Computed values

Compound & Space group & Functional & Remark & Result \\
\hline
La3AlGe & Fmmm & r2SCAN meta-GGA & - & La 5d PDOS at E$_{F}$ (states/eV/La atom) 0.62; La 4f PDOS at E$_{F}$ (states/eV/La atom) 0.089; Al 3p PDOS at E$_{F}$ (states/eV/Al atom) 0.22; Ge 4s PDOS at E$_{F}$ (states/eV/Ge atom) 0.014; Ge 4p PDOS at E$_{F}$ (states/eV/Ge atom) 0.19 \\
FeCoRh6 & P4/mmm & r2SCAN meta-GGA & - & hyperbolic window width 0.00 eV; mean imaginary part of the interband dielectric function from 800 to 2500 nm 79 \\
HgV$_{2}$(P$_{2}$O$_{7}$)$_{2}$ & P-1, triclinic & r2SCAN+U & - & avg. Bader charge (Hg) 1.21 e; avg. Bader charge (V) 2.08 e; avg. Bader charge (P) 3.89 e; avg. Bader charge (O) -1.49 e \\
Hf$_{2}$Ni$_{2}$GaBi & I-42d, tetragonal & r2SCAN meta-GGA & - & E_above_hull 0.0 meV per atom; energy of cohesion 5.06 eV/atom; mass per unit volume 11.4 g/cm^3; E$_{form}$ (SOC) -0.518 eV/atom \\
RbAgH$_{2}$Br$_{4}$ & I222, orthorhombic & HSE06 hybrid DFT & - & computed VBM–CBM gap 4.29 eV \\
La$_{2}$In$_{3}$ & P4/mbm, tetragonal & r2SCAN meta-GGA & - & stiffness matrix element C$_{11}$ 74.2 GPa; stiffness matrix element C$_{12}$ 38.4 GPa; stiffness matrix element C$_{13}$ 40.9 GPa; stiffness matrix element C$_{33}$ 94.6 GPa; stiffness matrix element C$_{44}$ 43.3 GPa; stiffness matrix element C$_{66}$ 17.3 GPa \\
Ag$_{5}$Zn$_{4}$Ga$_{2}$ & C2/m, monoclinic & r2SCAN meta-GGA & - & bare plasma frequency ω$_{pl}$ 6.88 eV; root-mean-square Fermi velocity 10.7 ×10⁵ m/s; λ × ρ$_{0}$ 11.8 ×10⁻¹⁶ Ω m²; minimum plasma frequency 6.32 eV; ω$_{p}$,max 7.19 eV; ρλ along the most favorable axis 11.0 ×10⁻¹⁶ Ω m² \\
LaCrRuO6 & P-1 & r2SCAN+U & - & bulk modulus K 150 GPa \\
Zr$_{3}$Co$_{4}$Ga$_{2}$ & C2/m, monoclinic & r2SCAN meta-GGA & - & shear modulus of elasticity 41.4 GPa; Young modulus 112 GPa; transverse contraction ratio 0.35; mass per unit volume 7.69 g/cm^3; bulk modulus of elasticity 124 GPa; elastic anisotropy index Aᵁ 1.3 \\
Rb3La2UTe6 & C2/m & r2SCAN+rVV10 shifted to the HSE06 gap & - & refractive index n for 589 nm light polarised almost normal to the a–b plane 2.34; refractive index n along [010] at λ = 589 nm 2.38; refractive index n at 5° from [100] (λ = 589 nm) 2.38 \\
BaCu(CO3)2 & P-1 & r2SCAN meta-GGA & - & bulk-to-shear modulus ratio 2.25; compressional wave velocity 3.98 km/s; transverse speed of sound 2.10 km/s; mean sound velocity v$_{m}$ 2.35 km/s; Θ$_{D}$ 296 K; lower limit of lattice thermal conductivity 0.82 W/m·K \\
SrIrInSn & R3m & r2SCAN meta-GGA & - & real part of the dielectric constant at a wavelength of 633 nm -3.5; imaginary part of the dielectric function at 633 nm 14 \\
Ti$_{5}$Ru$_{6}$Sb & Immm, orthorhombic & r2SCAN meta-GGA & - & avg. Bader charge (Ti) 1.45 e; avg. Bader charge (Ru) -1.24 e; avg. Bader charge (Sb) 0.14 e \\
C$_{4}$H$_{10}$Co$_{2}$Cs$_{2}$O$_{12}$P$_{4}$ & P2$_{1}$/c, monoclinic & r2SCAN+rVV10 & - & 5p-projected electron count per Cs site in the occupied bands 6.0; mean energy of the filled cesium 5p states measured from the valence band edge -7.66 eV; 3d-projected electron count per Co site in the occupied bands 7.2; mean energy of the filled cobalt 3d states measured from the valence band edge -1.94 eV; 1s-projected electron count per H site in the occupied bands 0.6; mean energy of the filled hydrogen 1s states measured from the valence band edge -6.18 eV \\
Na2LiLaBr6 & R3 & r2SCAN+rVV10 & - & 5d-projected electron count per La site in the occupied bands 1.6; 4f-projected electron count per La site in the occupied bands 0.2; mean energy of the filled lanthanum 4f states measured from the valence band edge -0.54 eV; 4p-projected electron count per Br site in the occupied bands 5.6; mean energy of the filled bromine 4p states measured from the valence band edge -0.93 eV \\
V$_{2}$S & P4/nmm, tetragonal & HSE06 hybrid DFT & - & maximum magnitude of the atomic-sphere moment μ(V) 1.26 μ_B \\
NH4CH2NS2 & Cc & r2SCAN+rVV10 shifted to the HSE06 gap & - & RI at 589 nm (19° from the c axis) 1.88; refractive index n along [010] at λ = 589 nm 1.90; refractive index n at 21° from [100] (λ = 589 nm) 2.04 \\
Y$_{2}$CuSb & Amm2, orthorhombic & r2SCAN meta-GGA & - & net magnetic moment μ 0.00 μB/atom \\
CsTbCdCl$_{6}$ & P312, trigonal & HSE06 hybrid DFT & 4f levels left out & computed min. direct gap 5.66 eV \\
Sr$_{3}$AlP$_{3}$ & Pnma, orthorhombic & r2SCAN+rVV10 & - & E_above_hull 17 meV per atom; energy of cohesion 4.13 eV/atom; mass per unit volume 3.48 g/cm^3 \\
NaTl$_{3}$(SeO$_{4}$)$_{2}$ & P-3m1, trigonal & r2SCAN + spin-orbit coupling & - & energy separation of the spin-split valence bands 0.00 meV; valence-band spin-splitting constant 0.00 eV Å; conduction-band spin splitting Δ$_{c}$ 0.00 meV; k-linear conduction-band spin-splitting coefficient 0.00 eV Å \\
BaRh6Bi4 & P-6m2 & r2SCAN meta-GGA & - & formation energy from the elements -0.21 eV/atom \\
C$_{10}$H$_{21}$NO$_{7}$ & P2$_{1}$, monoclinic & r2SCAN+rVV10 & - & hole effective mass at 5° from the c axis 2.4 m_e; m$_{h}$* (5° from a*) 18 m_e \\
VOSe & P3m1, trigonal & r2SCAN+rVV10 & - & shear modulus of elasticity 20.5 GPa; Young modulus 54.6 GPa; transverse contraction ratio 0.33; mass per unit volume 5.19 g/cm^3; bulk modulus of elasticity 37.8 GPa; elastic anisotropy index Aᵁ 11 \\